* Cs2LuF5 (C2/m): DFT (r2SCAN) electron density of states mass 0.47 m_e, effective density of conduction states at 300 K 8.1e+18 per cm³, distance to the next conduction band 1.17 eV, hole density of states mass 24 m_e, effective density of valence states at 300 K 2.9e+21 per cm³, distance to the next valence band 0.00 eV
* PbLuAuS3 (Cmcm): DFT (r2SCAN) electron density of states mass 1.5 m_e, effective density of conduction states at 300 K 4.6e+19 per cm³, distance to the next conduction band 0.00 eV, hole mass 0.52 m_e, hole density of states mass 0.68 m_e, effective density of valence states at 300 K 1.4e+19 per cm³
* CsInP2S7 (C2): r²SCAN+rVV10 electron density of states mass 2.7 m_e, effective density of conduction states at 300 K 1.1e+20 per cm³, distance to the next conduction band 0.51 eV, hole mass 1.7 m_e, hole density of states mass 2.2 m_e, effective density of valence states at 300 K 7.9e+19 per cm³
* tetragonal ZnBeSe<sub>2</sub> (#115): DFT (r2SCAN) electron density of states mass 0.27 m_e, effective density of conduction states at 300 K 3.5e+18 per cm³, distance to the next conduction band 0.14 eV, hole mass 0.55 m_e, hole density of states mass 1.2 m_e, effective density of valence states at 300 K 3.4e+19 per cm³
* triclinic (C<sub>4</sub>H<sub>6</sub>O<sub>4</sub>)(CH<sub>4</sub>N<sub>2</sub>S)<sub>2</sub> (#2): r²SCAN+rVV10 electron density of states mass 8.8 m_e, effective density of conduction states at 300 K 6.6e+20 per cm³, distance to the next conduction band 1.49 eV, hole mass 3.3 m_e, hole density of states mass 8.0 m_e, effective density of valence states at 300 K 5.6e+20 per cm³
* ureyite (NaCrSi<sub>2</sub>O<sub>6</sub>): r²SCAN+U electron density of states mass 3.4 m_e, effective density of conduction states at 300 K 1.5e+20 per cm³, distance to the next conduction band of its spin 0.00 eV, distance to the conduction bottom of the other spin 0.86 eV, hole mass 5.0 m_e, hole density of states mass 4.5 m_e
* FeGa2S4 (I-42m): DFT (r2SCAN) electron density of states mass 0.99 m_e, effective density of conduction states at 300 K 2.5e+19 per cm³, distance to the next conduction band of its spin 0.55 eV, hole mass 8.0 m_e, hole density of states mass 13 m_e, effective density of valence states at 300 K 1.2e+21 per cm³
* triclinic Na<sub>3</sub>Ag<sub>2</sub>HP<sub>4</sub>O<sub>14</sub> (#2): DFT (r2SCAN) electron density of states mass 14 m_e, effective density of conduction states at 300 K 1.3e+21 per cm³, distance to the next conduction band of its spin 0.00 eV, hole mass 25 m_e, hole density of states mass 17 m_e, effective density of valence states at 300 K 1.7e+21 per cm³
* SrHf(PO4)2 (P-3): DFT (r2SCAN) electron density of states mass 1.0 m_e, effective density of conduction states at 300 K 2.6e+19 per cm³, distance to the next conduction band 0.42 eV, hole mass 4.8 m_e, hole density of states mass 5.7 m_e, effective density of valence states at 300 K 3.4e+20 per cm³
* monoclinic SrCaGeS<sub>4</sub> (#11): DFT (r2SCAN) electron density of states mass 1.1 m_e, effective density of conduction states at 300 K 2.8e+19 per cm³, distance to the next conduction band 0.06 eV, hole mass 0.96 m_e, hole density of states mass 1.4 m_e, effective density of valence states at 300 K 4.3e+19 per cm³
* triclinic SrGa<sub>2</sub>(SeO<sub>3</sub>)<sub>4</sub> (#2): DFT (r2SCAN) electron density of states mass 7.5 m_e, effective density of conduction states at 300 K 5.1e+20 per cm³, distance to the next conduction band 0.01 eV, hole mass 11 m_e, hole density of states mass 8.8 m_e, effective density of valence states at 300 K 6.6e+20 per cm³
* rhombohedral SrCaIn4O8 (R3m): DFT (r2SCAN) electron density of states mass 0.23 m_e, effective density of conduction states at 300 K 2.9e+18 per cm³, distance to the next conduction band 4.00 eV, hole mass 8.0 m_e, hole density of states mass 17 m_e, effective density of valence states at 300 K 1.8e+21 per cm³